Task: estimate the GGA-PBEsol result for a neutral tantalum-site vacancy (site 1 of 2) in YScTa2O8 in P2 (simulation box of 24 atoms).
Answer: net spin moment of the cell 5 μB and largest spin moment on one atom 0.662 μB